Calculated properties

DFT-r2SCAN predicts that Mn5S6 in No. 163 has a states at the Fermi level of 0.29 per eV per atom. r2SCAN+U gives NpO2Cl2 in No. 62 a volume of 21.5 Å³/atom. DFT-r2SCAN gives Zr4CoNiAs2 in No. 6 an energy of formation of -0.88 eV/atom. r2SCAN+rVV10 gives BaPd2GeSe4 in No. 121 a permittivity at 633 nm (ε1) of 1.2 and a permittivity at 633 nm (ε2) of 7.9.